{"compound": "HfZrTi2Si4", "space_group": "Pm, monoclinic", "system": "In_Si center (site 3 of 4), dopant: In, 12.5%", "method": "GGA-PBE", "lattice constant a [Å]": 5.230, "lattice constant b [Å]": 3.789, "lattice constant c [Å]": 6.820, "mean distance from the doped site to its 9 nearest neighbours [Å]": 2.805, "change in volume per atom [%]": 4.285}
{"compound": "ScCuS2", "space_group": "P3m1, trigonal", "method": "GGA-PBE", "lattice constant a [Å]": 3.753, "lattice constant c [Å]": 6.015, "experimental value": "a = 3.733, c = 6.098 Å (trigonal, single crystal)"}
{"compound": "MnSn2", "space_group": "I4/mcm, tetragonal", "method": "GGA-PBEsol", "lattice constant a [Å]": 6.495, "lattice constant c [Å]": 5.317, "density [g/cm³]": 8.658, "mean distance to the nearest neighbour [Å]": 2.731, "shortest distance between two atoms [Å]": 2.659, "experimental value": "a = 6.65, c = 5.43 Å (CuAl2 type (C16))"}
{"compound": "K4SrSe2F2", "space_group": "P4/mmm, tetragonal", "method": "PBE+D3(BJ)", "lattice constant a [Å]": 4.704}
{"compound": "Ba3ZrSn2O9", "space_group": "P-3m1, trigonal", "method": "GGA-PBEsol", "lattice constant a [Å]": 5.854, "lattice constant c [Å]": 7.172}
{"compound": "Si8C5Ge3", "space_group": "P-4, tetragonal", "method": "GGA-PBEsol", "lattice constant a [Å]": 4.824, "lattice constant c [Å]": 9.430}
{"compound": "Pt4NiSi5", "space_group": "P3m1, trigonal", "method": "GGA-PBE", "lattice constant a [Å]": 3.787, "lattice constant c [Å]": 12.94}
{"compound": "TiO2", "space_group": "P3221", "method": "GGA-PBEsol", "lattice constant a [Å]": 5.708, "lattice constant c [Å]": 6.270, "density [g/cm³]": 2.249, "mean distance to the nearest neighbour [Å]": 1.807, "shortest distance between two atoms [Å]": 1.807, "experimental value": "TiO2 (phase not stated): density = 4.26 g/cm³"}